Compound  Space group  Case  Theory  Remark  Top optical phonon [cm-1]
Cd4ZnSeTe4  Cm  -  PET-MAD-S 1.6 (machine-learned potential)  without LO-TO splitting  198
PbPtH₆  R3̄m  -  PET-OMat-S (machine-learned potential)  without LO-TO splitting  2121
Zn₂SnHgTe₄  C2/m  -  MACE-MPA-0 (machine-learned potential)  without LO-TO splitting  121
CuCoIrTa  F4̄3m  -  MACE-MPA-0 (machine-learned potential)  without LO-TO splitting  193
C3H12GaN  R3m  at 6 GPa  PET-MAD-S 1.6+D3(BJ) (machine-learned potential)  without LO-TO splitting  3135
PdVS₂  P6̄m2  -  HSE06  without LO-TO splitting  564
CrMnP₂  P6₃/mmc  -  HSE06  doubtful; without LO-TO splitting  283
TiInCu₂NaSe₄  P4̄2m  -  PET-OMat-S (machine-learned potential)  without LO-TO splitting  322
Pd₃Sb₂  Ibam  -  MACE-MPA-0 (machine-learned potential)  without LO-TO splitting  249
cuprous aluminum tetrabromide (CuAlBr₄)  I4̄  -  PET-MAD-S 1.6 (machine-learned potential)  without LO-TO splitting  381
IrTa  Pnma  -  PET-OMat-S (machine-learned potential)  without LO-TO splitting  190
Ti2Al3  I4/mmm  -  PBEsol  without LO-TO splitting  315
Pt₂RhNiMg₄Sb₄  I222  -  PET-OMat-S (machine-learned potential)  without LO-TO splitting  266
Pb₂CdMgCs₄  C2/m  -  SOGGA  without LO-TO splitting  264
Ta3Pd  Cmmm  -  PET-OMat-S (machine-learned potential)  without LO-TO splitting  173
Pd₄MnSc₃  P4/mmm  -  MACE-MPA-0 (machine-learned potential)  without LO-TO splitting  195